Computed values

| crystal | space group | functional | remark | e21 [C/m2] | e22 [C/m2] | e23 [C/m2] | e24 [C/m2] | e25 [C/m2] | e26 [C/m2] |
|---|---|---|---|---|---|---|---|---|---|
| La3Y13O24 | P1 | r2SCAN | signs depend on the cell's orientation | 0.02 | 0.10 | 0.04 | -0.03 | -0.02 | -0.01 |